Formula  System  Method  Remark  Thermodynamic threshold energy at 0 K [eV]
reaction YCl2(NCO)(g) + e⁻ → YCl2⁺(g) + NCO⁻(g) + e⁻  -  PBE0-D3(BJ)//ωB97X-D3(BJ)  not checked against measurements  8.40
the gas-phase dissociative electron attachment e⁻ + MgBr(NH2) → Mg(NH2) + Br⁻  -  CCSD(T)//ωB97X-D3(BJ)  not checked against measurements  0.97
the gas-phase ion-pair formation e⁻ + CoCl2(OH) → CoCl2⁺ + OH⁻ + e⁻  -  PBE0-D3(BJ)//ωB97X-D3(BJ)  not checked against measurements  10.76
gas-phase dissociative electron attachment e⁻ + Ru(allyl)Cl(CO)2 → Ru(allyl)Cl(CO)⁻ + CO  -  ωB97M-V//ωB97X-D3(BJ)  not checked against measurements  -0.63
gas-phase dissociative electron attachment e⁻ + SiH3(hmds) → SiH3 + hmds⁻  hmds: bis(trimethylsilyl)amido  B2GP-PLYP-D3(BJ)//ωB97X-D3(BJ)  not checked against measurements  2.01
reaction CH2FBr(g) + e⁻ → CH2F(g) + Br⁻(g)  -  ωB97M-V//ωB97X-D3(BJ)  not checked against measurements  -0.35
electron-impact polar dissociation of PbS gas to S⁻ + Pb⁺  -  ωB97M-V//ωB97X-D3(BJ)  not checked against measurements  8.52
gas-phase ion-pair formation e⁻ + SiMe2(vinyl) → SiMe(vinyl)⁺ + CH3⁻ + e⁻  -  ωB97M-V//ωB97X-D3(BJ)  not checked against measurements  10.18
gas-phase ion-pair formation e⁻ + GaCl2(NEtMe) → GaCl(NEtMe)⁺ + Cl⁻ + e⁻  -  B2GP-PLYP-D3(BJ)//ωB97X-D3(BJ)  not checked against measurements  7.73
dissociative ionization of gaseous WClBr3 into WBr3 + Cl⁺ + 2 e⁻ by electron impact  -  B2GP-PLYP-D3(BJ)//ωB97X-D3(BJ)  not checked against measurements  16.89
dissociative ionization of gas-phase SeO2Br2 by electron impact to give SeOBr2⁺ + O + 2e⁻  -  PBE0-D3(BJ)//ωB97X-D3(BJ)  not checked against measurements  12.47
the gas-phase dissociative ionization e⁻ + MoCp → Mo + Cp⁺ + 2 e⁻  -  B2GP-PLYP-D3(BJ)//ωB97X-D3(BJ)  not checked against measurements  10.67
dissociative ionization of gaseous HfCl3(NC4H8) into HfCl2(NC4H8) + Cl⁺ + 2 e⁻ by electron impact  ligand: pyrrolidino  r2SCAN-D4//ωB97X-D3(BJ)  not checked against measurements  18.33
dissociative ionization of gaseous TaFCl into TaCl + F⁺ + 2 e⁻ by electron impact  -  ωB97M-V//ωB97X-D3(BJ)  not checked against measurements; includes a large, rough spin-orbit shift; a ground state's spin is unsure  23.88
reaction SiFBr2I(g) + e⁻ → SiBr2I(g) + F⁻(g)  -  r2SCAN-D4//ωB97X-D3(BJ)  not checked against measurements  2.85
dissociative ionization of gaseous SiCl(NH3) into Si(NH3) + Cl⁺ + 2 e⁻ by electron impact  -  B2GP-PLYP-D3(BJ)//ωB97X-D3(BJ)  not checked against measurements  17.14
gas-phase dissociative electron attachment e⁻ + SnMe2(CF3) → SnMe2⁻ + CF3  -  ωB97M-V//ωB97X-D3(BJ)  not checked against measurements  1.07
polar dissociation of an isolated GeCl2(NH3) molecule to GeCl2⁻ and NH3⁺ by electron impact  -  B2GP-PLYP-D3(BJ)//ωB97X-D3(BJ)  not checked against measurements  9.48
the gas-phase ion-pair formation e⁻ + CrO2Me2 → Cr(O)Me2⁺ + O⁻ + e⁻  -  ωB97M-V//ωB97X-D3(BJ)  not checked against measurements; unsure, as CCSD(T) disagrees; the double hybrid and the other functionals disagree  11.78
the gas-phase dissociative ionization e⁻ + AsH2Me → AsHMe + H⁺ + 2 e⁻  -  r2SCAN-D4//ωB97X-D3(BJ)  not checked against measurements  16.61
the gas-phase dissociative electron attachment e⁻ + n-Si4H10 → SiH3SiHSiH2SiH3 + H⁻  parent molecule: tetrasilane  ωB97M-V//ωB97X-D3(BJ)  not checked against measurements  2.90
formation of the FeH(CO)2⁺/H⁻ ion pair in electron collisions with free FeH2(CO)2 molecules  -  ωB97M-V//ωB97X-D3(BJ)  not checked against measurements; a ground state's spin is unsure; a structure keeps a stray imaginary mode  9.05
formation of the Al(SH)⁺/Cl⁻ ion pair in electron collisions with free AlCl(SH) molecules  -  r2SCAN-D4//ωB97X-D3(BJ)  not checked against measurements  8.39
electron-impact polar dissociation of BeO gas to O⁻ + Be⁺  -  B2GP-PLYP-D3(BJ)//ωB97X-D3(BJ)  not checked against measurements  12.15